First-principles data

HSE06 gives N4Nb4O3S [P1] a hole effective mass (harmonic mean over directions) of 1.012 m_0. mBJ gives Al2AuCuO4 [P-6m2] (1/1 superlattice) (remark: doubtful) a hole effective mass (harmonic mean over directions) of 6.022 m_0. SCAN+rVV10 predicts that SrCaNCl [R-3m] (remark: doubtful) has a hole effective mass (harmonic mean over directions) of 2.601 m_0. r2SCAN predicts that Pb6S2SeTe3 [C2/m] (remark: doubtful) has a hole effective mass (harmonic mean over directions) of 0.135 m_0. r2SCAN gives LiAgSO4 [I-4] (remark: doubtful) a hole effective mass (harmonic mean over directions) of 7.957 m_0. r2SCAN gives Al2CS [P-4m2] a hole effective mass (harmonic mean over directions) of 0.489 m_0, a Hill shear modulus of 75.09 GPa, a VRH Young's modulus of 187.2 GPa, a stiffness matrix element C11 of 265.0 GPa and a stiffness matrix element C12 of 21.72 GPa. WC gives KAlSeS [C2] (remark: doubtful) a hole effective mass (harmonic mean over directions) of 2.109 m_0. vdW-DF-C09 gives CuMgNaSe4Sn [I-4] a hole effective mass (harmonic mean over directions) of 0.412 m_0. OFR2 gives Na3S2Se2V [Fmm2] a hole effective mass (harmonic mean over directions) of 0.618 m_0. r²SCAN+D3(BJ)-ATM+SOC predicts that CdSc2SeTe3 [P1] has a hole effective mass (harmonic mean over directions) of 2.144 m_0. OFR2 gives ordered Ga0.5Al0.5BN2 [Amm2] a hole effective mass (harmonic mean over directions) of 0.607 m_0. r2SCAN predicts that ordered Mg0.2Cd0.4Hg0.4Se [I-4m2] has a hole effective mass (harmonic mean over directions) of 0.197 m_0.